With r2SCAN meta-GGA, we obtain for KSr$_2$GdSn$_{12}$O$_{16}$ (space group No. 143) a bulk modulus of 33 GPa.
With r2SCAN+U, we obtain for Mg$_{24}$Zn$_4$CrV$_3$O$_{32}$ (space group No. 12) a net moment of 0.00 μB/atom.
Calculations on LiPt$_5$Cu$_3$ (space group No. 164) with r2SCAN meta-GGA yield a shear modulus of 79 GPa and a Young's modulus of 211 GPa.
Calculations on the In$_2$Ge$_2$S$_5$(010) surface (space group No. 33) with r2SCAN meta-GGA yield a surface energy of 0.31 J/m2.
Calculations on the Mg$_3$Mn$_2$(CN$_2$)$_5$(100) surface (space group No. 12) (against: CdTe) with r2SCAN+rVV10 yield a semilocal ionisation energy of 4.63 eV and a semilocal electron affinity of 2.31 eV.
Calculations on BaZr$_6$Sn (space group No. 63) with r2SCAN meta-GGA yield a shear modulus of 25 GPa and a Young's modulus of 63 GPa.
With r2SCAN+U, we obtain for the NiMnAl$_4$O$_9$(100) surface (space group No. 9) (remark: may be polar) a surface energy of 1.77 J/m2.
With r2SCAN meta-GGA, we obtain for the ordered Mg$_{0.75}$Cd$_{0.25}$Te(114) surface (space group No. 115) an ionization energy of 5.93 eV.
Calculations on Hf$_9$Si$_8$N$_{16}$ (space group No. 189) with r2SCAN meta-GGA yield an energy of formation of -1.41 eV/atom.
Calculations on a neutral O vacancy in trirutile ZnTa$_2$O$_6$ (oxygen chemical potential at its upper limit) with r2SCAN meta-GGA yield a defect formation energy of 5.68 eV.
Calculations on the CuIn$_2$AsTe$_2$(001) surface (space group No. 119) with r2SCAN+rVV10 yield a surface energy of 0.41 J/m2.
Calculations on the (110) surface of AgAuZn2 (space group Fm-3m) with r2SCAN meta-GGA yield a work function of 4.72 eV.
Calculations on the Mg$_4$Zn$_2$As$_2$Te$_3$(10$\bar{1}$4) surface (space group No. 166) with r2SCAN+rVV10 yield a surface energy of 0.68 J/m2.
With r2SCAN meta-GGA, we obtain for a neutral N vacancy in Li$_{13}$MgScZr$_6$N$_{14}$ (space group No. 143) (nitrogen chemical potential at its upper limit) a defect formation energy of 4.34 eV.
With r2SCAN+rVV10, we obtain for Bi$_{13}$Te$_{12}$Se$_4$Cl$_8$ (space group No. 166) a shear modulus of 13 GPa and a Young's modulus of 32 GPa.
Calculations on Cu$_5$MnSe$_4$ (space group No. 74) with r2SCAN meta-GGA yield a shear modulus of 17 GPa and a Young's modulus of 47 GPa.
Calculations on CoThN (space group No. 131) with r2SCAN meta-GGA yield a density of 10.57 g/cm³, an energy above competing phases of 271 meV/atom, a cohesive energy of 6.03 eV/atom and a states at Fermi level of 0.45 per eV per atom.
With r2SCAN meta-GGA, we obtain for Zr$_3$Hg$_2$CN (space group No. 160) a volume of 16.8 Å³/atom.
Calculations on the (210) surface of Au3Zn (space group Cmce) with r2SCAN meta-GGA yield a surface energy of 0.94 J/m2.
Calculations on CaLu$_2$ZrTe$_6$ (space group No. 43) with r2SCAN+rVV10 yield a volume of 32.6 Å³/atom.
With r2SCAN meta-GGA, we obtain for the pyrochlore Lu$_2$Ti$_2$O$_7$(331) surface a surface energy of 1.29 J/m2.
Calculations on Ge$_3$I$_4$Br$_2$ (space group No. 43) with evGW0 from r2SCAN yield a least direct gap by evGW0 of 3.36 eV.
Calculations on Mg3NiV4P16O48 (space group P2) with r2SCANh yield a band gap by r2SCANh of 1.97 eV.
With GGA-PBEsol, we obtain for Zr7ReN8 (space group Fm-3m) a bulk modulus of 282 GPa.